Crystal  Symmetry  System  Theory  Energy relative to the unstrained structure [meV/atom]  Direction-averaged in-plane stress σ$_{ip}$ (positive for tension) [GPa]
BSi$_{2}$As  I-42d, tetragonal  ε$_{biax}$ = +1% in the (100) plane  DFT (PBEsol)  2.106  2.069